Calculated properties

With DFT-PBEsol, we obtain for fluorite-type Al₂Pt [#225] ((110)-plane biaxial strain: +3%) a calculated band gap of 0.00 eV. In the lab, unstrained Al2Pt (Fm-3m) shows a band gap of 0 eV (a metal, no gap).
With DFT-PBEsol, we obtain for hexagonal CdGeSc [#186] (remark: without LO-TO splitting) a top zone-centre optical mode of 229 cm⁻¹.